DFT results

Task: estimate the r²SCAN result for MnTi<sub>3</sub> (Immm, no. 71) (at p = 4.5 GPa).
Answer: average volume per atom 14.7 A^3/atom

Q: What does MACE-MPA-0 (machine-learned potential) give for GaInB<sub>2</sub>As<sub>3</sub>Sb (Cm, no. 8)?
A: The lowest q = 0 optical phonon frequency ν<sub>opt</sub> (minus sign if imaginary) is 42.61 cm⁻¹.

Q: What does SCAN give for Sn<sub>2</sub>NiAuPd (P3m1, no. 156) (biaxial ε<sub>∥</sub> = -0.5%, (10-10) plane)?
A: The average DOS within approximately ±0.2 eV of the Fermi level is 0.380 states/eV per atom.

Q: What does N12 give for ScAg<sub>2</sub>F<sub>5</sub> (Immm, no. 71) (at p = 3 GPa)?
A: The orientationally averaged electronic relative permittivity ε<sub>r</sub>,∞ is 2.902 and the static refractive index n(0) averaged over directions is 1.704.